Within r2SCAN+D3(BJ), gamma-GaSe (space group R3m, rhombohedral) is found to have a lattice constant a of 3.754 Å, a lattice constant c of 24.07 Å, a density of 5.042 g/cm³, a mean distance to the nearest neighbour of 2.443 Å and a mean spacing of the layers of 8.025 Å. In the lab, GaSe (R3m) shows a = 3.747, c = 23.91 Å (γ). In the lab, GaSe (phase not stated) shows a density of 5.03 g/cm³ (298 K).
Within MACE-MPA-0 (machine-learned potential), monoclinic Cs4BiNbBr4Cl8 (space group C2/m, monoclinic) is found to have a volume of 40.6 Å³ per atom.
Within HSE06 hybrid DFT, the (10-10) facet of hexagonal Hg2SSe (space group P63mc, hexagonal) (thickness t = 11.3 Å) is found to have a theoretical smallest direct gap of 0.921 eV.
Within r2SCAN+D3(BJ), a Bi-for-Sn substitution (site 3 of 4) in triclinic Sn4S3Se5 (space group P1, triclinic) (substituted fraction x = 1/8) is found to have a substitution energy of 1.20 eV.
Within DFT-LDA, rhombohedral ScCdInO4 (space group R3m, rhombohedral) is found to have a mean electron effective mass of 0.25 electron masses.
Within DFT-LDA, a Sb-for-Se substitution (site 6 of 6) in trigonal SnPt3S2Se6 (space group P3m1, trigonal) (substituted fraction x = 1/24) is found to have a density of states within about 0.4 eV of the Fermi level of 0.198 states/eV per atom.
tetragonal BaPbTi2O6 (space group P4mm, tetragonal) was studied in RPBE, where its theoretical band gap equals 1.88 eV.
A Cl-for-S substitution in Zr2CS MAX phase (space group P63/mmc, hexagonal) (substituted fraction x = 1/8) was studied in r2SCAN meta-GGA, where its lattice constant a equals 3.428 Å, its lattice constant c equals 12.24 Å, its mean distance from the doped site to its 6 nearest neighbours equals 2.755 Å and its change in volume per atom equals 0.345 %.
cubic Ti3Sn (space group Pm-3m, cubic) was studied in revPBE (remark: doubtful: it includes the strain energy of another functional's geometry), where its formation energy equals -0.23 eV per atom.
Within PBE+D3, a (100) film of BaHCl (about 9 Å thick, with Pb for the outermost Ba) is found to have an ionization potential of 4.98 eV.
Within rev-vdW-DF2, a sheet of GeBiSbTe4 (space group R3m) (1 layer) (remark: doubtful) is found to have an ionization potential of 4.72 eV.
Within rev-vdW-DF2, trigonal Nb3MoCrN5 (space group P3m1, trigonal) is found to have a density of states within about 0.4 eV of the Fermi level of 0.430 states/eV per atom.
A two-dimensional crystal of monoclinic HfPtS4 (space group P2/m, monoclinic) (layer number N = 1) was studied in DFT-LDA (remark: doubtful: the cell's symmetry or starting geometry may have kept it from a lower structure), where its theoretical band gap equals 0.72 eV.
The (100) facet of orthorhombic In3AsSb2 (space group Imm2, orthorhombic) (thickness t = 9.2 Å) was studied in PBEsol+D3, where its electron affinity equals 3.83 eV.
monoclinic Ga5AlP2As4 (space group Pm, monoclinic) was studied in DFT (PBEsol), where its lattice constant a equals 6.845 Å, its lattice constant b equals 3.953 Å and its lattice constant c equals 9.676 Å.
Within r2SCAN meta-GGA, a vanadium-for-Mo substitution (site 2 of 3) in trigonal TaMoN2 (space group P3, trigonal) (substituted fraction x = 1/9) is found to have a substitution energy of -1.97 eV.
B4SbP3 (space group P-43m) was studied in PET-OMAD-S+D3(BJ) (machine-learned potential), where its volume equals 12.6 Å³ per atom.
Within DFT (PBEsol), a N-for-O substitution (next to 1 Hf and 2 Ti) in monoclinic HfGeZrTiO8 (space group Pm, monoclinic) (12.5% N doping) is found to have a net spin moment of the cell of 1 μB.
Within AM05, a (101) surface slab of CuO (around 8 angstroms thick, outermost oxygen swapped out for selenium) (remark: doubtful: the cells may be in different spin or electronic states, so their differences needn't come from the stated change) is found to have a net magnetic moment of 0.03 μB per atom.
Within DFT (PBEsol), HgPb2SnS4 (space group P2/m) is found to have a formation energy of -0.40 eV per atom.
Within DFT (PBEsol), the (11-20) facet of rhombohedral InGaPSb (space group R3m, rhombohedral) (thickness t = 6.3 Å) is found to have an electron affinity of 4.82 eV.
rhombohedral Pd6Te5Se (space group R32, rhombohedral) was studied in r2SCAN meta-GGA, where its density of states within about 0.4 eV of the Fermi level equals 0.500 states/eV per atom.
A (010) film of Zr3RuW2Si3 (about 12 Å thick ({10-10} on the underlying hexagonal axes), with Ti for the outermost Si) was studied in DFT (PBE), where its mean distance to the nearest neighbour equals 2.583 Å, its height between the outermost atoms equals 11.12 Å and its distance from a replaced site to the nearest atom of the rest of the film equals 2.492 Å.
Within DFT (PBE), monoclinic YGaAlN3 (space group P21, monoclinic) is found to have a volume of 13.1 Å³ per atom.